{"formula": "an O vacancy in amorphous In-Zn oxide (In:Zn = 1:5)", "case": "150-atom sample no. 1, Fermi level at the conduction band minimum, against ½O2", "xc": "HSE06 (relaxed in HSE06)", "remark": "a learned potential made the glass; not checked against measurements", "formation energy at the most stable site in charge state 0 [eV]": 2.16}
{"formula": "an O vacancy in amorphous In-Ga oxide (In:Ga = 1:5)", "case": "180-atom sample no. 8, Fermi level at the conduction band minimum, against ½O2", "xc": "DD-PBE0", "remark": "a learned potential made the glass; not checked against measurements", "formation energy at the most stable site in charge state +2 [eV]": 3.61, "formation energy at the most stable site in charge state 0 [eV]": 2.84}
{"formula": "interstitial hydrogen in amorphous indium gallium zinc oxide (In:Ga:Zn = 4:2:3)", "case": "E_F at CBM, ½H₂ as reference state, 168-atom structure no. 1", "xc": "HSE06", "remark": "a learned potential made the glass; not checked against measurements", "formation energy at the most stable site in charge state +1 [eV]": -1.28, "formation energy at the most stable site in charge state -1 (hydride only at charge -1) [eV]": 0.93, "E_form at the most stable site (OH beside 2 trapped e⁻, q = -1) [eV]": 0.82}
{"formula": "interstitial H in amorphous InGaZnO4", "case": "168-atom sample no. 4, Fermi level at the conduction band minimum, against ½H2", "xc": "HSE06", "remark": "a learned potential made the glass; not checked against measurements; includes a lasting rearrangement of the glass", "E_form at the most stable site (OH beside 2 trapped e⁻, q = -1) [eV]": 0.09}
{"formula": "interstitial H in amorphous Ga-Zn oxide (Ga:Zn = 1:2)", "case": "mean over samples, Fermi level at the conduction band minimum, against ½H2", "xc": "DD-PBE0", "remark": "a learned potential made the glass; not checked against measurements", "formation energy at the most stable site in charge state +1 [eV]": -0.26, "formation energy at the most stable site in charge state -1 (hydride only at charge -1) [eV]": -0.41}
{"formula": "H at an interstitial site in amorphous In-Zn oxide (In:Zn = 1:2 at. ratio)", "case": "E_F at CBM, ½H₂ as reference state, 156-atom structure no. 7", "xc": "HSE06 (relaxed in HSE06)", "remark": "a learned potential made the glass; not checked against measurements; corrected for the glass's own relaxation", "formation energy at the most stable site in charge state +1 [eV]": -1.22}
{"formula": "interstitial hydrogen in amorphous indium gallium zinc oxide (In:Ga:Zn = 4:1:1)", "case": "E_F at CBM, ½H₂ as reference state, 174-atom structure no. 5", "xc": "HSE06", "remark": "a learned potential made the glass; not checked against measurements", "formation energy at the most stable site in charge state -1 (hydride only at charge -1) [eV]": 0.55}
{"formula": "interstitial H in amorphous Ga-Zn oxide (Ga:Zn = 1:5)", "case": "150-atom sample no. 7, Fermi level at the conduction band minimum, against ½H2", "xc": "HISS", "remark": "a learned potential made the glass; not checked against measurements; includes a lasting rearrangement of the glass", "E_form at the most stable site (OH beside 2 trapped e⁻, q = -1) [eV]": -0.39}
{"formula": "interstitial hydrogen in amorphous indium gallium zinc oxide (In:Ga:Zn = 3:1:1)", "case": "mean over samples, Fermi level at the conduction band minimum, against ½H₂", "xc": "HISS", "remark": "a learned potential made the glass; not checked against measurements", "formation energy at the most stable site in charge state +1 [eV]": -1.03, "formation energy at the most stable site in charge state -1 (hydride only at charge -1) [eV]": 0.56}
{"formula": "H at an interstitial site in amorphous Ga-Zn oxide (Ga:Zn = 5:1 at. ratio)", "case": "E_F at CBM, ½H₂ as reference state, 174-atom structure no. 4", "xc": "HSE06", "remark": "a learned potential made the glass; not checked against measurements", "formation energy at the most stable site in charge state +1 [eV]": -0.46, "formation energy at the most stable site in charge state -1 (hydride only at charge -1) [eV]": 0.25}
{"formula": "oxygen vacancy in amorphous In–Zn–O (In:Zn = 1:1)", "case": "E_F at CBM, ½O₂ as reference state, 162-atom structure no. 5", "xc": "HSE06 (relaxed in HSE06)", "remark": "a learned potential made the glass; not checked against measurements", "formation energy at the most stable site in charge state 0 [eV]": 2.49}
{"formula": "interstitial H in amorphous In2O3", "case": "180-atom sample no. 2, Fermi level at the conduction band minimum, against ½H2", "xc": "HISS", "remark": "a learned potential made the glass; not checked against measurements", "formation energy at the most stable site in charge state +1 [eV]": -1.46, "formation energy at the most stable site in charge state -1 (hydride only at charge -1) [eV]": 0.72}